An ultrathin sheet of GeBiSbTe4 (isotropic in-plane strain of +3%) was studied in GLLB-SC, where its directional harmonic mean hole mass ⟨1/mh*⟩⁻¹ equals 0.605 m_0.